Computed values

With HSE06 on r2SCAN geometries, we obtain for a Ga atom (bonded to 4 O; 3.51 Å from the defect) at an O vacancy (charge +2; the missing O was bonded to 4 Ga; nearest metals Ga at 1.9 Å, Ga at 2.1 Å, Ga at 2.4 Å, Ga at 2.6 Å and Ga at 3.1 Å) in amorphous Ga$_2$O$_3$ (remark: such values missed their lab check; a learned potential made the glass) a ⁷¹Ga NMR quadrupolar coupling parameter C_Q of -16.3 MHz.

With r²SCAN, we obtain for a Ga atom (bonded to 4 O; 3.52 Å from the defect) at interstitial H (charge -1; as a hydroxyl; nearest metals Zn at 2.4 Å, Ga at 2.4 Å, Ga at 2.5 Å, In at 2.7 Å and Zn at 2.7 Å) in a-InGaZnO$_4$ (cooling rate 270 K/ps) (remark: such values missed their lab check; a learned potential made the glass; the structure isn't a minimum in HSE06; it may ionize in a larger cell; metals trap two of the electrons, and in HSE06 such forms are almost never as stable as charge +1) a ⁷¹Ga NMR quadrupolar coupling parameter C_Q of 9.8 MHz and an EFG tensor asymmetry of 0.47.

With r²SCAN, we obtain for a Ga atom (bonded to 4 O; 3.49 Å from the defect) at an O vacancy (charge 0; the missing O was bonded to 3 Ga; nearest metals Ga at 1.4 Å, Ga at 1.6 Å, Ga at 3.3 Å, Zn at 3.3 Å and Zn at 3.3 Å) in a-InGaZnO (In:Ga:Zn = 1:3:2) (remark: such values missed their lab check; a learned potential made the glass) a ⁷¹Ga NMR quadrupolar coupling parameter C_Q of -12.3 MHz and an EFG tensor asymmetry of 0.41.

Calculations on a Ga atom (with a share of the trapped electrons; neighbours O at 1.90, 1.90 and 1.91 Å; nearest metal In at 2.68 Å; 1.75 Å from the defect) at an O vacancy holding one H (charge -1; as H on metal; the missing O was bonded to 1 In and 2 Ga; nearest metals In at 1.6 Å, Ga at 1.7 Å, Ga at 2.0 Å, Zn at 3.4 Å and In at 3.8 Å) in a-InGaZnO (In:Ga:Zn = 1:2:1) with r²SCAN (remark: such values missed their lab check; a learned potential made the glass; metals trap two of the electrons, and in HSE06 such forms are almost never as stable as charge +1; the sign means little, as η is near 1) yield a ⁷¹Ga NMR quadrupolar coupling parameter C_Q of 9.2 MHz and an EFG tensor asymmetry of 0.77.